Computed values

* rhombohedral Sb2Se3: r²SCAN+rVV10 heat of formation -0.27 eV/atom; vs observed: Sb2Se3 (Pnma): formation enthalpy = -128.7 kJ/mol (298.15 K, weighted average of two determinations, calorimetry)